When Eu2SrIrO6 in Fm-3m is calculated with PBEsol, the ΔH_f is -2.03 eV atom⁻¹.